DFT results

DFT (PBEsol) predicts that Mo3B4 [Immm] has a mass density of 8.28 g/cc, a decomposition energy (negative if stable) of 47 meV per atom and a N(E_F) of 0.45 per eV per atom.
r2SCAN+rVV10 gives the (001) facet of Sn2HgMgP4 [I-4] (remark: may be polar) a surface energy γ of 0.9 J/m^2.
r2SCAN meta-GGA predicts that Ir2MgSc2Sb2 [I-42d] has an E_f of -0.8 eV/atom.
r2SCAN+rVV10 predicts that GaClF2 [Imma] (non-spin-polarized) has a mass density of 4.14 g/cc and a cohesion energy of 3.81 eV/atom.
an optimally tuned hybrid (PBE-based, with a spin-orbit correction) gives orthorhombic calcium stannate an excess of the minimum direct energy gap over E_g as predicted by the optimally tuned hybrid of 0.09 eV.
r2SCAN meta-GGA gives Mg35BiO36 [I4/mmm] (remark: the magnetic order is undecided) a net spin moment of 0.0 Bohr magnetons per atom.
r2SCAN meta-GGA predicts that Ruddlesden-Popper Hf2Sr3O7 [Cmc2_1] has a shear modulus of 72 GPa and an E of 185 GPa.
r2SCAN meta-GGA predicts that the (110) facet of Ag3IO6 [C2/m] has an electron work function of 5.2 eV.
r2SCAN+rVV10 gives TiNiBa2O5 [P4/mmm] a shear modulus of 95 GPa and an E of 238 GPa.
r2SCAN meta-GGA predicts that Be2Nb4C5 [P-3m1] has an E_f of -0.5 eV/atom.
r2SCAN meta-GGA gives Cu12Li3Si4 [I-43d] a shear modulus of 59 GPa and an E of 154 GPa.
DFT (PBEsol) gives C14 Laves phase ScTc2 [P63/mmc] a line resistivity at 8 nm linewidth and 300 K (square cross-section) of 73.4 μΩ·cm.
r2SCAN+rVV10 predicts that the (12-32) surface of (NO)(PF6) [R3] (remark: perhaps lowered by a distortion) has a surface energy γ of 0.2 J/m^2.
r2SCAN meta-GGA gives AlZn [I4_1md] a shear modulus of 22 GPa and an E of 61 GPa.
r2SCAN+rVV10 predicts that Bi2VTe4 [R-3m] (remark: the magnetic order is undecided) has a net spin moment of 0.4 Bohr magnetons per atom.
r2SCAN meta-GGA predicts that the (150) facet of AlGe2As [Pmm2] has a surface energy γ of 1.2 J/m^2.
HSE06+D3 predicts that Ga2GeTe [I-42d] has a computed E_g^dir of 1.27 eV, a computed E_g^SOC of 1.09 eV, a mass density of 5.51 g/cc and a decomposition energy (negative if stable) of -8 meV per atom.
r2SCAN meta-GGA gives La2SiO [P4/nmm] a mass density of 5.45 g/cc, a decomposition energy (negative if stable) of 76 meV per atom, a cohesion energy of 5.75 eV/atom and a N(E_F) of 0.26 per eV per atom.
r2SCAN meta-GGA predicts that the (105) facet of Mg2YLa2 [I4/mmm] has an electron work function of 3.3 eV.
r2SCAN meta-GGA gives BiCoTi [F-43m] an incompressibility of 136 GPa.
HSE06 hybrid DFT predicts that Bi5LaO9 [Cm] has a computed E_g^dir of 2.13 eV.
r2SCAN meta-GGA predicts that Os2BaSi2 [I4/mmm] has a shear modulus of 63 GPa and an E of 147 GPa.
r2SCAN with independent particles and HSE06's gap gives Cs6Lu8O18 [P-1] (gap: HSE06, wavelength: 589, thickness: 500) a polarization anisotropy of the absorption onset of 0.46 eV, a linear absorption coefficient at a wavelength of 589 nm of 0.00 per μm, a theoretical maximum solar cell efficiency for a film 500 nm thick of 1.1 %, an electronic contribution to the relative permittivity at the independent-particle level of 3.44 and an Abbe value of 31.3.
DFT (PBEsol) gives IrLi2 [P6/mmm] an incompressibility of 89 GPa.
r2SCAN meta-GGA predicts that Re5Si3 [I4/mcm] has a net spin moment of 0.0 Bohr magnetons per atom.
r2SCAN meta-GGA gives InThRaP3 [Cmcm] a mass density of 6.30 g/cc and a cohesion energy of 4.45 eV/atom.
DFT (PBEsol) gives Sc2TlC [P63/mmc] a V/N of 18 Å3/atom.
r2SCAN meta-GGA predicts that the (001) facet of AlAgSi2As2P2 [P-4] (remark: may be polar) has a surface energy γ of 0.8 J/m^2.
r2SCAN meta-GGA gives MoSi2N4 [R3m] an E_f of -1.1 eV/atom.
r2SCAN, without spin-orbit coupling, over all directions gives Ca3Al2Ge3O12 [I41/acd] an electron band mass of 0.43 m0.
r2SCAN+rVV10 predicts that SnO4Se [Pc] has an E_f of -1.2 eV/atom.
r2SCAN meta-GGA gives Nb4ScC4N [P4/nmm] a r2SCAN Fermi-surface spread of the superconducting gap Δ_k, including any spin-orbit correction of 49 %, a r2SCAN London penetration depth λ_L in the clean limit, including any SOC correction of 48 nm, a ξ_clean (r²SCAN, incl. spin-orbit coupling correction, if any) of 48 nm, a λ_ep⟨(ħω)²⟩ in r²SCAN, including any correction for spin–orbit coupling of 1142 meV² and a logarithmic moment ω_log of the Eliashberg spectral function at the r2SCAN level, after any spin-orbit correction of 24.9 meV.